According to optB88-vdW//rev-vdW-DF2, the reaction NH3* + F* → NH2* + HF* on Mo(110) precovered with 10.7 F per nm² (1.12 nm² cell) (remark: the same calculation in rev-vdW-DF2 missed its lab check on clean surfaces' barriers; an adsorbed state may be short-lived; the layer has a lower arrangement that the search missed; the layer rearranges into a higher form than its reference, and a lower one may exist) has a reverse activation energy relative to the separately adsorbed products of 0.40 eV.